First-principles data

Compound & Space group & Method & Pass-axis transmittance of the wire grid at 365 nm [%] \\
\hline
ordered W$_{0.75}$Mo$_{0.25}$AlB & Pmm2 & Meep, on r2SCAN & 58 \\